AlN, substitutional Ti impurity at the Al site, charge 0, spin 1/2, about Cs symmetry, nucleus: N with 3 Al at 1.87 to 1.88 Å and 1 Ti at 2.06 Å, 2.06 Å from the atom with the most spin by r2SCAN on HSE06 geometries (remark: in a test radical the isotropic part was over 25% off the all-electron value) -> a_iso(¹⁴N) -1.69 MHz, ¹⁴N anisotropic hyperfine constant b (A∥ = a + 2b) 1.18 MHz